{"formula": "Hf₂SSe₃", "sg": "P2₁/m, monoclinic", "case": "isolated sheet, 1-layer-thick film", "xc": "TASK", "electron affinity χ [eV]": 4.52}
{"formula": "Ag₂Br₆Ir", "sg": "R3̄, rhombohedral", "xc": "r2SCAN+D3(BJ)-ATM", "average DOS within approximately ±0.4 eV of the Fermi level [states/eV per atom]": 0.804}
{"formula": "Au₂GeSb", "sg": "R3̄m, rhombohedral", "case": "neutral missing Au atom, 28-atom supercell, elemental reference states", "xc": "AM05", "remark": "doubtful: it includes the strain energy of another functional's geometry", "defect formation enthalpy ΔHf [eV]": 0.23}
{"formula": "Ga₃Mg₂Pd₂", "case": "slab cut parallel to the (001) plane, thickness: approx. 12 Å, indexing: ordered cell, substitution: Al for outermost Ga", "xc": "HSE06 hybrid DFT", "calculated band gap [eV]": 0.00}
{"formula": "LiNbO₃ (LN)", "sg": "Pm, monoclinic", "case": "F-on-O substitution (2-fold site), 1/18 substitution", "xc": "DFT (PBEsol)", "remark": "doubtful", "net μ_spin per cell [μB]": 0.336, "largest local spin magnetic moment μ_spin [μB]": 0.054}
{"formula": "BaOsFeO6", "sg": "P312", "xc": "r2SCAN meta-GGA", "atomic volume [Å^3/atom]": 14.2}
{"formula": "CoRh₂S₂Se₂", "sg": "Imma, orthorhombic", "xc": "BEEF-vdW", "remark": "doubtful: it includes the strain energy of another functional's geometry", "formation energy referenced to the Fd3̄m phases of CoRh₂S₄ and CoRh₂Se₄ [meV/atom]": 12.17}
{"formula": "MnFe2Al", "sg": "I4/mmm", "case": "V substituting for Fe, 1 in 16", "xc": "DFT (PBEsol)", "lattice parameter a [Å]": 3.974, "lattice parameter c [Å]": 5.613, "⟨d⟩ from the doped site to its 8 NNs [Å]": 2.461, "ΔV_atom/V_atom [%]": 1.197}